Calculated properties

crystal & system & theory & remark & reaction rate per bond at 400 °C in equilibrium with a gas reservoir at 1 bar (log10 of the value in s⁻¹) & reaction rate per bond at 900 °C in equilibrium with a gas reservoir at 1 bar (log10 of the value in s⁻¹) \\
\hline
amorphous Y2O3 & reaction Y-O + NH3 → Y-NH2 + H-O of one molecule with one Y-O bond, at one 2.33 Å bond picked for a low product, with the attacked Y bonded to 7 O, and the leaving O to 4 Y at angles of 103°, 132° and 139° to the bond & transition-state theory on r²SCAN+rVV10 & not checked against measurements; a learned potential made the glass; other bonds change too; the search is unsure in glasses with a metal; includes a lasting rearrangement of the glass; no tunnelling or back reaction & 1.3 & 2.8 \\
amorphous ZnSnO3 & reaction Zn-O + NH3 → Zn-NH2 + H-O of one molecule with one Zn-O bond, at one 2.1 Å bond picked as typical, with the attacked Zn bonded to 6 O, and the leaving O to 3 Zn and 1 Sn at angles of 89°, 107° and 148° to the bond & transition-state theory on r²SCAN+rVV10 & not checked against measurements; a learned potential made the glass; other bonds change too; the search is unsure in glasses with a metal; the energy may include a settling of the glass; no tunnelling or back reaction & -8.3 & -3.0 \\